Computed values

crystal; symmetry; case; functional; remark; result
Sr2CaSnTe2Se2; P2/m; -; r2SCAN meta-GGA; -; "hole eff. mass (directional harmonic avg.) 0.698 mₑ; max. Γ phonon freq. (computed cell) 210.2 1/cm; energy relative to the composition-weighted average of Sr2CaSnTe4 and Sr2CaSnSe4 in their P2/m forms 48.32 meV atom⁻¹"
orthorhombic intermetallic FeGa2; Pmmm, no. 47; -; PET-OMat-S (machine-learned potential); -; formation energy per atom -0.19 eV per atom
trigonal Mg2STe; P3m1, no. 156; -; DFT (PBEsol); -; volume 27.5 A^3/atom
rhombohedral CdGaAsS; R3m, no. 160; -; r2SCAN meta-GGA; -; bulk elastic modulus 66 GPa
tetragonal Cs2TaOCl5; I4mm, no. 107; -; RS-DDH; -; theoretical electronic band gap 5.74 eV
tetragonal YNbO4 (yttrium niobate); I41/amd, no. 141; -; MACE-MPA-0 (machine-learned potential); -; "C44 10.18 GPa; Poisson's ratio (Voigt–Reuss–Hill average) 0.396; longitudinal wave velocity of the polycrystalline aggregate 5.981 km/s; S-wave velocity of the polycrystalline material 2.483 km/s; elastic Debye temperature θD 337.4 K"
orthorhombic VW2MoSi8 (vanadium tungsten molybdenum silicide); Pmmm, no. 47; -; r2SCAN meta-GGA; -; volume 13.2 A^3/atom
BaSrHf2O6; R3; at 5 GPa; optB88-vdW; -; theoretical electronic band gap 4.59 eV
tetragonal SiGe9; I-4m2, no. 119; -; vdW-DF-cx; -; volume 23.2 A^3/atom
MgCdGe2P3As; P1; +4.5% uniaxial strain along [010]; DFT (PBEsol); doubtful; static relative permittivity 14.7
rhombohedral Si2Br; R-3m, no. 166; -; HSE06 hybrid DFT; -; theoretical electronic band gap 1.69 eV
trigonal YAgSeS; P3m1, no. 156; +1% biaxial strain parallel to (0001); r2SCAN meta-GGA; -; "softest optical mode frequency at q = 0 (negative if unstable) 12.20 1/cm; one-third of the trace of the high-frequency dielectric tensor 6.598; long-wavelength index of refraction (isotropic average) 2.569; signed birefringence (nε − nω) -0.039"
triclinic As4O7; P-1, no. 2; -; MACE-MPA-0+D3(BJ) (machine-learned potential); -; softest optical mode frequency at q = 0 (negative if unstable) 46.55 1/cm
MoAgNi2; Pmm2; -; BLYP; -; "DOS near EF (about ±0.2 eV) 1.091 states/eV per atom; Fermi velocity averaged over the Fermi surface 2.523 10⁵ m/s"
monoclinic Ni2Cl5F3; Cm, no. 8; -; r2SCAN meta-GGA; "not the ground state; doubtful"; electron effective mass 0.31 mₑ
trigonal intermetallic MgPdInSn; P3m1, no. 156; -; r2SCAN meta-GGA; -; electrical resistivity at 300 K 14.1 μΩ·cm